Simulation summary

tetragonal BeZn₃Te₄ (P4̄m2), (100) biaxial strain, ε = +2.4% by DD-RSH-CAM+SOC → calculated lowest direct bandgap 2.388 eV
monoclinic In₃GaPSb₃ (Pm), +4.5% shear deformation between [001] and [010] by DFT-LDA → strain energy 5.196 meV per atom, σ_shear 1.234 GPa
ilmenite-type zinc metatitanate, (0001) biaxial strain, ε = +2.4% by r2SCAN+D3(BJ)-ATM → lowest zone-center optical phonon frequency (negative if imaginary) 131.8 cm^-1, average high-frequency dielectric constant 5.391, direction-averaged n(0) 2.322, birefringence Δn (n_e − n_o) -0.273
trigonal Mg₃Hg₂ZnTe₆ (P3m1) by DFT (PBEsol) (remark: doubtful) → c-axis lattice thermal conductivity at 300 K 1.009 W/(m·K)
tetragonal BaAuZn₂Ga (I4mm) by MACE-MPA-0 (machine-learned potential) (remark: without LO-TO splitting) → top zone-centre optical mode 142 cm^-1
tetragonal HfVZn (P4/nmm) by DFT (r2SCAN) → mean density of states in a window of roughly ±0.2 eV centred on E_F 0.974 states/eV per atom, unscreened plasma energy averaged over polarisation directions 4.099 eV, Drude ħω_p (ab-plane component) 4.808 eV, c-axis unscreened plasma energy 2.043 eV, direction-averaged resistivity scaling figure of merit (ρ_0λ) 10.46 10⁻¹⁶ Ω m², bulk resistivity × MFP, basal plane 7.787 10⁻¹⁶ Ω m²
orthorhombic PtPdAgIn (Pmmm) by DFT (PBEsol) → bulk modulus K 168 GPa
rhombohedral Al₂NP (R3m), -4.5% biaxial strain in (0001), no Poisson relaxation by PET-OMat-S (machine-learned potential) → strain energy 49.07 meV per atom, average in-plane stress (σ_xx + σ_yy)/2 (tensile > 0) -12.77 GPa